Calculated properties

## amorphous phase of Ta3N5, reaction Ta-N + HF → Ta-F + H-N of one molecule with one Ta-N bond, at one 2.16 Å bond picked as typical, with the attacked Ta bonded to 7 N, and the leaving N to 4 Ta at angles of 101°, 102° and 138° to the bond, in the product
r²SCAN+rVV10 results
remark: a learned potential made the glass; other bonds change too; the molecule falls apart with no barrier; the search may have missed a lower form
partial charge of the attacked tantalum from Bader analysis: 2.63 e
QTAIM charge of the leaving N atom: -1.52 e
net Bader charge on the reacting molecule's F: -0.79 e
Bader charge q(H) of the transferred atom: 0.43 e

## amorphous phase of Ta2O5, reaction Ta-O + H2O → Ta-OH + H-O of one molecule with one Ta-O bond, at one 1.85 Å bond picked for a low transition state, with the attacked Ta bonded to 5 O, and the leaving O to 2 Ta at an angle of 134° to the bond, before the molecule comes
r²SCAN+rVV10 results
remark: a learned potential made the glass
partial charge of the attacked tantalum from Bader analysis: 2.92 e
QTAIM charge of the leaving O atom: -1.15 e